Simulation summary

r2SCAN+rVV10 run on Sn4BiSb3 (Pm-3m) finished: absorption cross section per unit volume of a small sphere in water from 400 to 700 nm = 4.8 μm²/μm³, absorption cross section per unit volume of a small sphere in water from 700 to 1350 nm = 1.4 μm²/μm³
r2SCAN meta-GGA run on SmCuP2 (I4/mmm) finished: absorption cross section per unit volume of a small sphere in water from 400 to 700 nm = 16 μm²/μm³, absorption cross section per unit volume of a small sphere in water from 700 to 1350 nm = 6.3 μm²/μm³
r2SCAN meta-GGA run on Mn4AlSiC2 (P-6m2) finished: absorption cross section per unit volume of a small sphere in water from 400 to 700 nm = 12 μm²/μm³, absorption cross section per unit volume of a small sphere in water from 700 to 1350 nm = 3.8 μm²/μm³
r2SCAN meta-GGA run on Sc4ZnIn3 (P4/mmm) finished: absorption cross section per unit volume of a small sphere in water from 400 to 700 nm = 15 μm²/μm³, absorption cross section per unit volume of a small sphere in water from 700 to 1350 nm = 5.0 μm²/μm³
r2SCAN meta-GGA run on YPd6Cu (P4/mmm) finished: absorption cross section per unit volume of a small sphere in water from 400 to 700 nm = 14 μm²/μm³, absorption cross section per unit volume of a small sphere in water from 700 to 1350 nm = 6.3 μm²/μm³
r2SCAN+rVV10 run on Ba2GaAsN (P21/m) finished: absorption cross section per unit volume of a small sphere in water from 400 to 700 nm = 11 μm²/μm³, absorption cross section per unit volume of a small sphere in water from 700 to 1350 nm = 7.6 μm²/μm³
r2SCAN meta-GGA run on CuAl (Cm) finished: absorption cross section per unit volume of a small sphere in water from 400 to 700 nm = 8.0 μm²/μm³, absorption cross section per unit volume of a small sphere in water from 700 to 1350 nm = 2.7 μm²/μm³
r2SCAN meta-GGA run on HfNbCAs (P-3m1) finished: absorption cross section per unit volume of a small sphere in water from 400 to 700 nm = 14 μm²/μm³, absorption cross section per unit volume of a small sphere in water from 700 to 1350 nm = 5.0 μm²/μm³
r2SCAN meta-GGA run on Sr6Rh2Pd (P-31m) finished: absorption cross section per unit volume of a small sphere in water from 400 to 700 nm = 35 μm²/μm³, absorption cross section per unit volume of a small sphere in water from 700 to 1350 nm = 8.1 μm²/μm³
r2SCAN meta-GGA run on Sc3Cu4Ga2 (C2/m) finished: absorption cross section per unit volume of a small sphere in water from 400 to 700 nm = 23 μm²/μm³, absorption cross section per unit volume of a small sphere in water from 700 to 1350 nm = 5.4 μm²/μm³
r2SCAN meta-GGA run on Zr4Ir2N (Fd-3m) finished: absorption cross section per unit volume of a small sphere in water from 400 to 700 nm = 12 μm²/μm³, absorption cross section per unit volume of a small sphere in water from 700 to 1350 nm = 5.6 μm²/μm³
r2SCAN meta-GGA run on La2NiCu5 (Cmcm) finished: absorption cross section per unit volume of a small sphere in water from 400 to 700 nm = 18 μm²/μm³, absorption cross section per unit volume of a small sphere in water from 700 to 1350 nm = 4.8 μm²/μm³
r2SCAN meta-GGA run on La8Ir3Au3N (R-3m) finished: absorption cross section per unit volume of a small sphere in water from 400 to 700 nm = 20 μm²/μm³, absorption cross section per unit volume of a small sphere in water from 700 to 1350 nm = 7.7 μm²/μm³
r2SCAN meta-GGA run on Ca3CuIn3Si2 (P-62m) finished: absorption cross section per unit volume of a small sphere in water from 400 to 700 nm = 14 μm²/μm³, absorption cross section per unit volume of a small sphere in water from 700 to 1350 nm = 3.8 μm²/μm³
r2SCAN meta-GGA run on La6NiGa2 (P-62m) finished: absorption cross section per unit volume of a small sphere in water from 400 to 700 nm = 17 μm²/μm³, absorption cross section per unit volume of a small sphere in water from 700 to 1350 nm = 3.9 μm²/μm³
r2SCAN meta-GGA run on Mg4HfZn5 (P4/mmm) finished: absorption cross section per unit volume of a small sphere in water from 400 to 700 nm = 11 μm²/μm³, absorption cross section per unit volume of a small sphere in water from 700 to 1350 nm = 2.2 μm²/μm³
r2SCAN meta-GGA run on Sr3ScIn12 (P4/mmm) finished: absorption cross section per unit volume of a small sphere in water from 400 to 700 nm = 14 μm²/μm³, absorption cross section per unit volume of a small sphere in water from 700 to 1350 nm = 2.4 μm²/μm³
r2SCAN meta-GGA run on Ti3GaC2 (P6_3/mmc) finished: absorption cross section per unit volume of a small sphere in water from 400 to 700 nm = 13 μm²/μm³, absorption cross section per unit volume of a small sphere in water from 700 to 1350 nm = 5.5 μm²/μm³
r2SCAN meta-GGA run on MnRh2Ir (P4/mmm) finished: absorption cross section per unit volume of a small sphere in water from 400 to 700 nm = 8.8 μm²/μm³, absorption cross section per unit volume of a small sphere in water from 700 to 1350 nm = 2.3 μm²/μm³
r2SCAN meta-GGA run on LaMn3Ge2 (P6_3/mmc) finished: absorption cross section per unit volume of a small sphere in water from 400 to 700 nm = 16 μm²/μm³, absorption cross section per unit volume of a small sphere in water from 700 to 1350 nm = 6.8 μm²/μm³
r2SCAN meta-GGA run on YPd3Au4 (I4/mmm) finished: absorption cross section per unit volume of a small sphere in water from 400 to 700 nm = 16 μm²/μm³, absorption cross section per unit volume of a small sphere in water from 700 to 1350 nm = 6.4 μm²/μm³
r2SCAN meta-GGA run on SrPd2AlSn (P4/nmm) finished: absorption cross section per unit volume of a small sphere in water from 400 to 700 nm = 36 μm²/μm³, absorption cross section per unit volume of a small sphere in water from 700 to 1350 nm = 4.8 μm²/μm³
r2SCAN meta-GGA run on Y4CuZn2Al (R-3m) finished: absorption cross section per unit volume of a small sphere in water from 400 to 700 nm = 15 μm²/μm³, absorption cross section per unit volume of a small sphere in water from 700 to 1350 nm = 7.0 μm²/μm³
r2SCAN meta-GGA run on Sc5Ir4Cu (P4/mmm) finished: absorption cross section per unit volume of a small sphere in water from 400 to 700 nm = 23 μm²/μm³, absorption cross section per unit volume of a small sphere in water from 700 to 1350 nm = 3.7 μm²/μm³